DFT results

crystal & space group & system & method & remark & electron work function [eV] \\
\hline
InSn3 & - & (0001) thin film, approx. thickness 11 Å, Ga instead of the outermost In & DFT-HSE06 & - & 4.1 \\
BaZn & - & (110) thin film, approx. thickness 11 Å, Ca instead of the outermost Ba & MS-PBEl & - & 2.9 \\
In5Ni2Zr(100) surface & I4/mmm, no. 139 & 6.5 Å slab & DFT (LDA) & - & 4.3 \\
AlCu2Mn Heusler alloy(110) surface & - & 4.1 Å slab & DFT-PBEsol & - & 4.6 \\
LiO3Ru(001) surface & Pnma, no. 62 & 5.0 Å slab & DFT-r2SCAN & - & 5.3 \\
MgAgBi & P4/nmm & (001) surface, 20.6 Å film & DFT (LDA) & doubtful & 3.7 \\
MoSTe & - & Re-for-Mo substitution (8-fold site) in a sheet, 1-in-12 replacement & r2SCAN+rVV10 & - & 4.2 \\
CaMgAu2 & - & (10-10) film, about 9 Å thick (on the ordered crystal's own axes), with Cu for the outermost Au & DFT-r2SCAN & - & 3.1 \\
Ir3Sc2Zn(10-10) surface & P-3m1, no. 164 & 11.5 Å slab & r2SCAN+SOC & - & 3.8 \\
orthorhombic CoGeMn(010) surface & - & 7.4 Å slab & DFT-r2SCAN & - & 4.7 \\
Pd3Ag2Sn & Cmmm & (010) surface, 6.1 Å film & MGGAC & - & 4.4 \\
Mo4Si3V(101) surface & I4/mcm, no. 140 & 10.7 Å slab & vdW-DF3-opt2 & - & 4.6 \\